DFT results

Formula & Space group & Case & Functional & Remark & Result \\
\hline
Nb6WPd & I4/mmm & (100) surface, 9.2 Å film & HSE12 & doubtful: it includes the strain energy of another functional's geometry & surface energy 2.55 J/m2 \\
CuNiYSi2(1 0 0) surface & I-4m2 & 7.9 Å film & LDA & - & work function 4.37 eV \\
Hg3BeTe4(1 0 0) surface & I-42m & 6.3 Å film & HSE & - & ionization energy 5.82 eV \\
ordered RbCl0.8I0.2(1 1 0) surface & I4/mmm & 10.1 Å film & GGA-PBEsol & - & ionization energy 5.54 eV \\
InCrS3 & Cmc21 & - & MS1 & doubtful: it includes the strain energy of another functional's geometry & energy of formation -0.70 eV/atom \\
ScAsS3 & P21/m & - & rVV10 & - & mean electron mass 0.64 m_e \\
tungsten tetraboride & P63/mmc & neutral H in an interstitial position (H_i), 40-atom cell & HSE & - & density of states within about 0.4 eV of the Fermi level 0.071 states/eV per atom \\
delafossite silver indium oxide & - & Hf on the In site (Hf_In), 1 in 7 & r²SCAN & - & lattice constant a 3.288 Å; lattice constant c 19.12 Å; change in volume per atom 1.168 % \\
NiMoO4 & Cmcm & (110) surface, 4.7 Å film & optB88-vdW & - & largest spin moment on one atom 1.496 μB \\
Ti2Sc2Ge2N(1 0 0) surface & I4/mmm & 6.0 Å film & HSE & - & computed band gap 0.00 eV \\
Na2BiSbO4 & C2 & - & r²SCAN & - & lattice constant a 7.498 Å; lattice constant b 7.382 Å; lattice constant c 5.722 Å \\
ordered Sn0.25Ge0.75 & I-42d & neutral Sn vacancy (V_Sn), 32-atom cell & r²SCAN & - & mean outward shift of the defect site's first shell of neighbours -0.192 Å; largest shift of a host atom 0.214 Å \\
Al3N2As & P3m1 & neutral Al vacancy (V_Al) (site 6 of 6), 36-atom cell & HSE & - & density of states within about 0.4 eV of the Fermi level 0.095 states/eV per atom \\
FeSeS(0 0 1) surface & P213 & 11.0 Å film & GGA-PBEsol & - & computed band gap 0.39 eV \\
Ti2HfSb & Cmcm & - & PET-MAD-S 1.6 (machine-learned potential) & without LO-TO splitting & top optical phonon 276 cm-1 \\
Ni2IrLa & R3m & - & LDA & - & computed band gap 0.00 eV \\